With DFT-HSE06, we obtain for Ba3SrO8 (Imm2) (remark: doubtful: the cell and its end members may not have kept one structure) a mixing energy relative to SrO2 and BaO2 in the Cmcm structure of 12.66 meV atom⁻¹.